At the GAM level, Zn substituting for Ga in Sc2Ni4GaGe3 in P-4m2 (1 in 4) shows a density of states N(E) averaged over approximately E_F ± 0.4 eV of 0.648 states/eV per atom.

At the PBEsol level, Al substituting for Ga in AgZnGa in P3m1 (1 in 9) (remark: doubtful) shows a density of states N(E) averaged over approximately E_F ± 0.4 eV of 0.339 states/eV per atom.

According to LDA, a neutral vacancy on the Sn sublattice in monoclinic Ag2SnSbTe4 in P2/m (calculated in a cell of 32 atoms) has a density of states N(E) averaged over approximately E_F ± 0.4 eV of 0.449 states/eV per atom.

At the r2SCAN level, a neutral Ni-on-Pd antisite defect (next to 4 Au, 4 In and 3 Pd) in trigonal Pd-Ni-Au-In compound PdNiAuIn2 in P3m1 (calculated in a cell of 30 atoms) shows a density of states N(E) averaged over approximately E_F ± 0.4 eV of 0.459 states/eV per atom.

According to HSE06, monoclinic palladium platinum silicide (Pd3PtSi8) in C2/m (remark: doubtful: the k-mesh, or the interpolation on it, may be too coarse) has a density of states N(E) averaged over approximately E_F ± 0.4 eV of 0.263 states/eV per atom.

According to r2SCAN+SOC, tetragonal calcium cobalt silicide (Ca3Co4Si4) in I-42m has a density of states N(E) averaged over approximately E_F ± 0.4 eV of 0.525 states/eV per atom.

At the PBEsol level, a neutral Cu-on-Au antisite (11-fold site) in Au7CuAl2 in I4/mmm (30-atom cell) shows a density of states N(E) averaged over approximately E_F ± 0.4 eV of 0.318 states/eV per atom.

According to mBEEF, Pb on the Ti site in hexagonal Ti2NAs in P63/mmc (1 out of 16) has a density of states N(E) averaged over approximately E_F ± 0.4 eV of 0.429 states/eV per atom.

According to MVS, Sc8InS4 in I4/m has a density of states N(E) averaged over approximately E_F ± 0.4 eV of 0.542 states/eV per atom.

At the TM level, La2Rh3AlSi4 in P-4m2 shows a density of states N(E) averaged over approximately E_F ± 0.4 eV of 0.573 states/eV per atom.

At the OFR2 level, a neutral N interstitial defect in rhombohedral zirconium rhodium silicide (Zr2Rh3Si) in R-3m (calculated in a cell of 24 atoms) shows a density of states N(E) averaged over approximately E_F ± 0.4 eV of 0.581 states/eV per atom.

According to HSE06, orthorhombic TaSiGe in Fmm2 has a density of states N(E) averaged over approximately E_F ± 0.4 eV of 0.235 states/eV per atom and an enthalpy of mixing ΔH_mix from the I4/mmm end members TaGe2 and TaSi2 of 18.95 meV/atom.